Calculated properties

r²SCAN+rVV10 run on NH2/NH-terminated β-Si3N4(0001) (6.0 NH2 nm⁻², 6.0 NH nm⁻²), band of the C-C stretch of CH2 bonded to C and Si (mixed with the rock of CH3 bonded to C; the higher in wavenumber of 2 such; one mode per cell) at the reacting site after the step N-H* + Si(nPr)(OMe)3 → N-Si(nPr)(OMe)2* + MeOH, 1.5 nm² cell (remark: such values missed their lab check in r2SCAN+rVV10; the product may have lower forms) finished: harmonic wavenumber = 1080 cm-1
r²SCAN+rVV10 run on a-SiO2 (4.1 OH/nm²), band of the torsion of OH bonded to Si (one mode per cell) at the reacting site before the step O-H* + SiMe3(NC4H8) → O-SiMe2(NC4H8)* + CH4, 1.5 nm² cell (remark: such values missed their lab check in r2SCAN+rVV10; one small patch, and a learned potential made the glass; less sure, as it couples to atoms that were held) finished: harmonic wavenumber = 528 cm-1, harmonic wavenumber with D in place of H = 387 cm-1
DFT-PBEsol run on a-InGaZnO4 (6.9 OH/nm²), band of the O-H stretch of hydrogen-bonded OH bonded to Ga and In (one mode per cell) at the reacting site after the step O-ZrCl3* + H2O → O-ZrCl2(OH)* + HCl (earlier: ZrCl4 binds at O-H and loses Cl as HCl), 1.2 nm² cell (remark: such values missed their lab check in r2SCAN+rVV10; one small patch, and a learned potential made the glass; other bonds also changed, which the equation doesn't show; the product may have lower forms) finished: harmonic wavenumber = 3043 cm-1
rev-vdW-DF2 run on O/Mo(110) (2×1), 0.5 ML in threefold hollow sites, band of the bend of NH bonded to two Mo and N (the lower in wavenumber of 2 such; one mode per cell) at the reacting site after the step N2H4 → NHNH2* + H* (N2H4 dissociates at a bond to H), 1.1 nm² cell (remark: such values missed their lab check in r2SCAN+rVV10; the product may have lower forms) finished: harmonic wavenumber = 725 cm-1
HSE06 at r²SCAN's lattice run on ZB AsGa, carbon atom occupying an arsenic lattice site next to an arsenic antisite on the gallium site (C_As–As_Ga), charge 0, C3v symmetry, local vibrational mode: the highest of 2, 2-fold degenerate finished: harmonic wavenumber (64-site cell, one k-point) = 527 cm-1
rev-vdW-DF2 run on Si0.5Ge0.5(100)-(2×1):H (one H bonded to each dimer atom), band of the Ge-H stretch of GeH bonded to Ge and two Si (one mode per cell) at the reacting site after the step Si-H* + Hf(NEtMe)4 → Si-Hf(NEtMe)3* + HNEtMe, 1.2 nm² cell (remark: one random arrangement of the alloy; the product may have lower forms) finished: harmonic wavenumber = 1960 cm-1
DFT-PBEsol run on otherwise H-terminated Si(110), band of the bend of SiH bonded to Ge and two Si (2 modes per cell) at the reacting site after the step B2H6(g) → BH3* + BH3(g) (at two bonded surface atoms (bare Ge and bare Ge)), 1.3 nm² cell (remark: the product may have lower forms) finished: harmonic wavenumber (intensity-weighted mean) = 588 cm-1
DFT-PBEsol run on uncovered (0001) face of ruthenium, band of the symmetric Co-C stretch of CH bonded to two C and Co (one mode per cell) at the reacting site after the step CoCp(CO)2 → Co(C5H5)(CO)* + CO*, 1.0 nm² cell (remark: such values missed their lab check in r2SCAN+rVV10; the product may have lower forms) finished: harmonic wavenumber = 403 cm-1
RPBE at r²SCAN's lattice run on 4H-CSi (P63mc, No. 186), titanium atom occupying a silicon lattice site next to a magnesium atom occupying a silicon lattice site (Ti_Si–Mg_Si), 4H polytype, charge -1, C1 symmetry, local vibrational mode: the 2nd highest of 4, mostly of atoms other than the defect's Mg, in a phonon gap (remark: its lab check passed, but had no case like this) finished: harmonic wavenumber = 677 cm-1
rev-vdW-DF2 run on GaN(10-10) slab with a single H adsorbed on every top-layer N and a single NH2 on every top-layer Ga, band of the wag of NH2 bonded to Ga and Hf (one mode per cell) at the reacting site after the step N-H* + HfCl4 → N-HfCl3* + HCl, 1.0 nm² cell (remark: the product may have lower forms) finished: harmonic wavenumber = 894 cm-1
HSE06 at r²SCAN's lattice run on monoclinic HfO2, interstitial hydrogen atom next to a tungsten atom occupying a hafnium lattice site (H_i–W_Hf), charge 0, C1 symmetry, local vibrational mode: the highest of 3, mainly a stretch of W-H finished: harmonic wavenumber = 2181 cm-1
DFT-PBEsol run on bare Ir(111), band of the rock of CH3 bonded to Al (mixed with the Al-C stretch of CH3 bonded to Al; 2 modes per cell) at the reacting site before the step Cl* + AlMe2* → AlMe2Cl (earlier: AlMe2Cl monomer dissociates at its bond to Cl), 1.0 nm² cell (remark: such values missed their lab check in r2SCAN+rVV10) finished: harmonic wavenumber (intensity-weighted mean) = 639 cm-1
rev-vdW-DF2 run on surface-hydroxylated α-Al2O3(0001) with bridge-bonded OH at an areal density of 15.3 nm⁻², band of the bend of OH bonded to two Al (the highest in wavenumber of 3 such; 5 modes per cell) at the reacting site before the step Ru(dmbd)(CO)3 → Ru(dmbd)(CO)2* + CO (dmbd = 2,3-dimethylbutadiene), 1.4 nm² cell (remark: such values missed their lab check in r2SCAN+rVV10) finished: harmonic wavenumber (intensity-weighted mean) = 929 cm-1